| Compound | Symmetry | Case | Functional | Remark | Result |
|---|---|---|---|---|---|
| w-Al₀.₈₃Sc₀.₁₇N:Y with Y at 16.7% of cation sites | - | zero pressure, one Al₃₂Sc₈Y₈N₄₈ SQS | r²SCAN+rVV10 | not checked against measurements | lattice parameter a 3.307 Å; unit-cell edge c 5.078 Å |
| monoclinic ordered Hf₀.₅Zr₀.₅O₂ | No. 4 | substitutional tantalum on the zirconium site, atomically ordered alloy | r2SCAN meta-GGA | - | distance between Ta and its nearest neighbor O in the 0 charge state 2.03 Å; magnitude of the Ta displacement from its lattice site for defect charge 0 0.03 Å; distance between Ta and its nearest neighbor O in the -1 charge state 2.08 Å; magnitude of the Ta displacement from its lattice site for defect charge -1 0.06 Å |
| Σ5 (430)/(100)[001] asymmetric tilt grain boundary in fluorite CoSi2 | - | - | r2SCAN meta-GGA | not checked against measurements | perfect-crystal cleavage energy for the planes of the boundary 4.70 J m-2 |
| SiH adlayer on the Co/Si-terminated CoSi(100) surface | - | slab area 1.17 × 10⁻¹⁴ cm² per cell | rev-vdW-DF2 | a forced packing, past saturation | Φ at 15.4 adsorbates per nm² 4.34 eV; mean net charge per adsorbate from Bader analysis, coverage 15.4 per nm² 0.08 e |
| conversion of [Ge(OH)₄] to [Ge(C₆H₆O₇)(OH)₂(H₂O)₂] by uptake of one C₆H₈O₇ molecule in water | - | ligand, in any protonation state: citrate | r²SCAN-D4/SMD//B3LYP-D4 with 12 explicit outer waters | not checked against measurements, and ωB97M-V/SMD's mean absolute error on binding constants is 1.8 log units | log10 equilibrium constant (25 °C) 3.0 |
| tetragonal YRu₂P₂ | No. 139 | after r2SCAN structural relaxation | HSE06 + Boltzmann transport with a constant mean free path | the same calculation in r2SCAN missed its lab check | apparent charge-carrier density from the modulus of the mean Hall constant at 295 K 2.04 ×10²² cm⁻³; μ_Hall/ℓ (T = 295 K, MFP ℓ in nm) 1.79 cm²/(V s) |
| monoclinic (P21/c) Hf0.5Zr0.5O2 | - | clamped to the polar phase's (111) plane at +3% biaxial strain, in its own lowest orientation, one quasi-random Hf16Zr16O64 cell | r²SCAN+rVV10 | - | average Born effective charge of Hf 5.20 e; average Born effective charge of Zr 5.27 e; average Born effective charge of O -2.62 e |
| Cu₂O(100) with 5.6 bridging OH/nm² (model of native copper oxide) | - | HfCl4 adsorbed on a full inhibitor layer of 3-hexyne (bound by hexyne + H* → C6H11*; 2.8 per nm²), less one molecule per cell,, 1.43 nm² of surface per supercell | rev-vdW-DF2//r²SCAN+rVV10 | not checked against measurements; includes a rearrangement of the surface | molecular adsorption energy, E(surface + molecule) − E(surface) − E(molecule) -0.95 eV |
| NiAl | Pm-3m | C-C pair (C off-centre on a vacant Ni site), CsCl type structure, 108-site supercell, 3.62 Å apart, on lattice sites 4.96 Å apart, sharing 1 host neighbour, each C beside 1 Ni and 4 Al | r2SCAN meta-GGA | not checked against measurements; the lone C has another site of nearly the same energy; may include binding to the vacancy beside C | binding energy of the complex (positive if association is favoured) -0.008 eV |
| V_Si near the interface of Si₀.₅Ge₀.₅ grown pseudomorphically on Si(001) | - | 2.1 Å from interface 1 on the Si₀.₅Ge₀.₅ side, at a site with 2 Ge and 2 Si nearest neighbours | HISS | one site in one model; the same calculation in HSE06 missed its lab check | (-1/-2) charge transition level above the VBM of Si₀.₅Ge₀.₅ 0.71 eV |
| clean Mo(110) surface | - | surface Mo atom (bonded to 10 Mo, and to Cl and Ta of the adsorbate; 0.1 Å above the adsorbate-free surface's top heavy atom; one of 4 alike) beside reacted TaCl5 (split into Cl3Ta (on Mo) and 2 × Cl (on Mo)), adsorbed at an areal density of 0.89/nm² | r²SCAN ΔSCF on r²SCAN+rVV10 geometries | its lab check passed, but had no case like this; other products may be lower | Mo 3d5/2 binding energy (referenced to the Fermi level, calibrated to one measured line) 227.77 eV; Mo 3d5/2 binding energy shift relative to the substrate peak -0.12 eV; initial-state contribution to the Mo 3d5/2 core-level shift relative to the substrate peak -0.08 eV; final-state contribution to the Mo 3d5/2 core-level shift relative to the substrate peak -0.04 eV |
| amorphous 1:3:2 indium-gallium-zinc oxide | - | O atom (of a hydroxyl; neighbours Ga at 1.84 Å (which has 4 O), In at 2.17 Å (6 O); H at 0.997 Å; 1.0 Å from the defect) at interstitial H (charge +1; as a hydroxyl; nearest metals Zn at 2.4 Å, Ga at 2.4 Å, In at 2.7 Å, Zn at 3.1 Å and In at 3.1 Å) | r2SCAN meta-GGA | such values missed their lab check; a learned potential made the glass; the sign means little, as η is near 1 | ¹⁷O quadrupolar coupling constant C_Q -4.54 MHz; electric field gradient asymmetry parameter 0.87 |
| the transition state of the gas-phase silylation Ir(MeCp)(cod) + SiH4 → Ir(SiH3)(cod) + MeCpH | - | singlet path, step 1 of 2; MeCpH: 1-methylcyclopentadiene, cod: 1,5-cyclooctadiene | ωB97X-D3(BJ) | - | hydrogen–carbon distance for the bond that the reaction forms 2.55 Å; H-C Mayer bond order (bond formed by the reaction) 0.00 |
| α-cristobalite SiO2(101) with 4.9 single silanols per nm² | - | N atom (in C12H31AlN3; bonded to H, 2 C and Al; donating an H bond to O) of reacted Al(NEt2)3 (turned into C12H31AlN3 (with H from the slab, on O)), coverage 0.61 per nm² | r²SCAN on r²SCAN+rVV10 geometries | other products may be lower | initial-state Bader charge of N (no core hole) -1.30 e; q_Bader(N) with the core hole (hole charge included) -1.27 e; core-hole-induced increase in the adsorbate's Bader electron count (overestimates CT) 0.08 |
| the aqueous cleavage of the Si-N bond of Si(NH2)2F-NHSiH3 (a cluster model of silicon nitride) by NH2OH (by its O) | - | 3 further explicit waters, etchant at 1 mol/L, an alternative to the lowest path found, associative path | ωB97M-V/C-PCM//B3LYP-D4 | this method missed its lab check; ωB97M-V's Si-N barriers are far below those from measured etch rates | largest free energy barrier at 25 °C measured from the reactants or any preceding minimum 67.5 kJ mol⁻¹ |
| 2H-WSe₂ (P63/mmc) with 12.5% of the W atoms replaced by Ta (2.0×10²¹ cm⁻³) | - | neutral dopants periodically arranged in the layered bulk, cell fixed to the undoped r2SCAN+rVV10 one, spin-orbit interaction omitted | r²SCAN on r²SCAN+rVV10 geometries | not checked against measurements | free-hole density normalized to the dopant density (p/N_dop) 1 |
| gallium(III) arsenide (GaAs) | - | substitutional barium on the gallium site, net charge -1, off-centre Ba in the optimised geometry | HSE06 hybrid DFT | its small supercell probably lowers the symmetry; from a small supercell, whose images affect the defect strongly | interatomic distance from Ba to each of its 3 nearest As among the neighbours of Ba and of its original site 2.98 Å; Ba–As distance (4th nearest As among the neighbors of Ba and of its original site) 3.01 Å |
| orthorhombic scandium digermanide (ScGe₂) | No. 63 | - | GGA-PBEsol | not checked against measurements | electron-phonon mass enhancement parameter λ 0.427; transport e-ph coupling strength in the a direction, λtr,a 0.459; λtr (∥ b) 0.440; λtr,c 0.439; logarithmically averaged phonon energy ħω_log 17.3 meV |
| tetragonal (P42/nmc) HfO2 with Si on 6.25% of the cation sites | - | clamped to the polar phase's (111) plane at -2% biaxial strain, in its own lowest orientation, one quasi-random Hf30Si2O64 cell | r²SCAN+rVV10 | the tetragonal cell is distorted, and is tetragonal only on average | effective coordination number (ECN) of Si 4.0; average bond length of Si 1.668 Å; effective coordination number (ECN) of Hf 6.4; average bond length of Hf 2.121 Å; effective coordination number (ECN) of O 3.0; average bond length of O 2.064 Å |
| Mg substituting for In close to the interface between amorphous Al₂O₃ and bixbyite In₂O₃(001) | - | located in bixbyite-type In₂O₃ at a distance of 3.8 Å from interface 1 | TASK | one site in one model; shallow levels aren't counted | energetically favored charge state for a Fermi energy at the top of the bixbyite In₂O₃ valence band 1 e; lowest-energy charge state when the Fermi level lies at the conduction band edge of bixbyite In₂O₃ -1 e |
| orthorhombic Al₂Ti | No. 65 | vacancy-mediated Al self-diffusion jump, Al(2b) → Al(4j) jump, 2.88 Å, fractional vector (0, -0.17, 0.5), a < b | r2SCAN meta-GGA | not checked against measurements | forward hop barrier 1.16 eV; energy barrier for the reverse jump 1.75 eV |
| amorphous Al2O3 with 7.2 OH per nm² | - | reaction O-H* + Mo(NtBu)2(NMe2)2 → O-Mo(NtBu)2(NMe2)* + HNMe2 (Mo(NtBu)2(NMe2)2 = bis(tert-butylimido)bis(dimethylamido)molybdenum) at a full inhibitor layer of bis(dimethylamino)dimethylsilane (bound by SiMe2(NMe2)2 + H* → SiC4H12N* + C2H7N; 1.8 per nm²), 1.11 nm² cell | ωB97M-V//r²SCAN+rVV10 | not checked against measurements; an unconfirmed saddle; crowded by its periodic images; one patch of a glass that a learned potential made; the slab has a lower form | Ea from the adsorbed state 1.15 eV |
| e + LuO → Lu+ + O- + e (ion-pair production, gas phase) | - | - | r²SCAN-D4//ωB97X-D3(BJ) | not checked against measurements | thermodynamic threshold energy at 0 K 11.50 eV |
| pseudomorphic Re on Pd(110) | - | - | r²SCAN+rVV10 | this method missed its lab check on wetting; the program warned about an electronic state; the slab's magnetism may be an artefact | per-atom energy of deposited monolayer 1 relative to the unstrained bulk metal (negative if the film wets the substrate) 1.63 eV; film growth energy per atom for monolayer 2, referenced to the relaxed bulk metal -0.36 eV; film growth energy per atom for monolayer 3, referenced to the relaxed bulk metal -0.10 eV; excess surface energy of the monolayer-covered substrate over the bare substrate, bulk-metal reference 2.44 J m-2; adsorption energy per atom of the first monolayer, free-atom reference (positive = exothermic) 6.33 eV; ΔE_bury per atom (first ML beneath one substrate layer) -1.05 eV |